First-principles data

1. Pa-3 RuSe2(100) on Fm-3m SrO(100): r²SCAN+rVV10 with HSE06 band edges VBM of the film relative to the substrate -0.198 eV, CBM of the film relative to the substrate -3.75 eV
2. P2/c InTaO4(110) on Immm CsS(101): r²SCAN+rVV10 with HSE06 band edges VBM of the film relative to the substrate -2.60 eV, CBM of the film relative to the substrate 0.0548 eV
3. P-4m2 AlInAs2(100) [zincblende (110)] on I4/mcm BaTe2(101): r²SCAN+rVV10 with HSE06 band edges VBM of the film relative to the substrate -0.182 eV, CBM of the film relative to the substrate 0.136 eV
4. SiO2(100) (I-42d)/Li2CN2(101) heterostructure: r²SCAN+rVV10 with HSE06 band edges VBM of the film relative to the substrate -2.30 eV, CBM of the film relative to the substrate 0.604 eV
5. AlGaAs2(001) [zincblende (100)]/Cu2WS4(001) heterostructure: r²SCAN+rVV10 with HSE06 band edges VBM of the film relative to the substrate 1.74 eV, CBM of the film relative to the substrate 1.19 eV
6. P63mc AlN(10-10) on Pmn21 Cu2MgSiS4(010): r²SCAN+rVV10 with HSE06 band edges VBM of the film relative to the substrate -1.28 eV, CBM of the film relative to the substrate 1.25 eV
7. P-4m2 AlInAs2(112) [zincblende (110)] on F-43m InSb(110): r²SCAN+rVV10 with HSE06 band edges VBM of the film relative to the substrate -0.398 eV
8. ZrOS(100)/Li3TaO4(001) heterostructure: r²SCAN+rVV10 with HSE06 band edges VBM of the film relative to the substrate 1.47 eV, CBM of the film relative to the substrate -1.20 eV